Formula & Case & Functional & Remark & Result \\
\hline
thermal ALD of CoSi2 on Co/Si-terminated CoSi2(110) from Co(Me-amd)2, then SiHCl3, then H2 & doses: 10 Pa for 2 s then 100 Pa for 10 s then 100 Pa for 10 s, with 5 s purges, Me-amd: N,N'-dimethylacetamidinate & a mean-field microkinetic model on r2SCAN+rVV10//rev-vdW-DF2 (worse than guessing on published processes) & this model missed its lab check; the model has no sink for the precursor's carbon, so any that stays limits growth; the precursor may be bound too weakly, as this method favours another spin; self-limited growth, off the film's composition, with solid Si3N4 favoured & net Co growth per cycle at 300 °C 1.4 atoms/nm²; net Si growth per cycle at 300 °C 1.4 atoms/nm² \\
Co(acac)2/CH3OH thermal ALD process for Co on Co(0001) & doses: 10 Pa for 2 s then 100 Pa for 10 s, with 5 s purges, acac: acetylacetonate & a mean-field microkinetic model on rev-vdW-DF2 (worse than guessing on published processes) & this model missed its lab check; may miss an oxide, with no Hubbard U; the model has no sink for the precursor's carbon, so any that stays limits growth; saturation is unsure, as dense layers rebuild the surface; no growth of Co, with solid C favoured; that may be false, as this functional puts deposition too far uphill & net Co growth per cycle at 100 °C 0.00 atoms/nm²; net Co growth per cycle at 200 °C 0.00 atoms/nm²; net Co growth per cycle at 300 °C 0.00 atoms/nm²; net Co growth per cycle at 400 °C 0.00 atoms/nm² \\
thermal ALD of CoSi onto the (100) surface of CoSi, Co/Si-terminated, from cobaltocene, Si2Cl6 and H2 in sequence & doses: 10 Pa for 2 s then 100 Pa for 10 s then 100 Pa for 10 s, with 5 s purges & a mean-field microkinetic model on rev-vdW-DF2 (worse than guessing on published processes) & this model missed its lab check; growth from the precursor alone may be false; the model has no sink for the precursor's carbon, so any that stays limits growth; some by-products' volatility is assumed; no growth of CoSi; that may be false, as this functional puts deposition too far uphill & net Co growth per cycle at 200 °C 0.00 atoms/nm²; net Si growth per cycle at 200 °C 0.00 atoms/nm²; net Co growth per cycle at 300 °C 0.13 atoms/nm²; net Si growth per cycle at 300 °C 0.13 atoms/nm² \\